Computed values

Compound & System & Functional & Remark & Ga 1s binding energy shift without final-state effects, relative to the Ga average in the defect-free film [eV] & Ga 1s BE shift (initial state only, same atom, defective minus pristine) [eV] \\
\hline
non-crystalline InGaZnO$_{4}$ & Ga atom (bonded to 4 O; 3.19 Å from the defect) at an O vacancy holding one H (charge +1; as H on metal; the missing O was bonded to 1 In, 1 Ga and 1 Zn; nearest metals Ga at 2.0 Å, In at 2.3 Å, Zn at 2.5 Å, Ga at 2.8 Å and Ga at 3.2 Å) & DFT (r2SCAN) & not checked against measurements; a learned potential made the glass; without the cell's charged background, about 0.2 eV higher per unit of positive charge; with the core hole its sign may differ & 0.08 & 0.14 \\